Simulation summary

formula, symmetry, functional, result
CuCrS2 (copper chromium disulfide), "R3m, rhombohedral", DFT (PBEsol), ΔEf -0.36 eV per atom
W2CrMn, "Fm-3m, cubic", DFT (PBEsol), volume per atom 13.2 Å^3/atom